- Ba2LaTaO6 (space group P21/c): r2SCAN meta-GGA mass density 7.08 g/cm³, energy above the lowest-energy combination of other phases -31 meV/atom, cohesive energy per atom 6.68 eV atom⁻¹
- Sr2InGaO5 (space group P21/c): r2SCAN meta-GGA computed E_g^dir 2.78 eV
- NaAgFe2S4 (space group P21): r2SCAN meta-GGA enthalpy of formation -0.5 eV atom⁻¹
- Mn2Ga (space group P63/mmc): r2SCAN meta-GGA maximum local magnetic moment 3.72 μB, volume magnetization μ_0M 0.00 T, unsigned degree of spin polarisation at E_F 0.00 %, ferromagnetic stabilization energy relative to the lowest competing magnetic order -15 meV per magnetic atom [experiment: Mn2Ga (D0_19, P63/mmc): saturation magnetisation 0.201 T (300 K, sputtered film on Ru (0001))]
- Pt3GeSe5 (space group Cm): r2SCAN+rVV10 volume per atom 21 A^3/atom
- LiCuMn2O4 (space group C2/m): r2SCAN+U bulk modulus 114 GPa
- Ba3YN3 (space group C2/m): r2SCAN meta-GGA mass density 5.49 g/cm³, energy above the lowest-energy combination of other phases 166 meV/atom, cohesive energy per atom 4.36 eV atom⁻¹
- NaMgHgSbTe (space group P3m1): a learned potential, on a structure that the potential relaxed and DFT didn't MLIP-relaxed volume (no DFT relaxation) 29.73 A^3/atom, MLFF formation energy E_form of the MLFF-optimised structure without DFT re-optimisation -0.617 eV atom⁻¹, MLIP energy above competing phases (MLIP-relaxed structure, no DFT relaxation) 23 meV/atom
- Fe7Mo3O18 (space group P42/mcm): r2SCAN+U enthalpy of formation -1.7 eV atom⁻¹
- Zr4TaB2 (space group P63/mmc): r2SCAN meta-GGA total magnetic moment per atom 0.0 μ_B/atom
- Ba4Lu2O4(O2)3 (space group P-1): r2SCAN meta-GGA total magnetic moment per atom 0.0 μ_B/atom
- Au2SbO3 (space group Pmmm): r2SCAN+rVV10 total magnetic moment per atom 0.0 μ_B/atom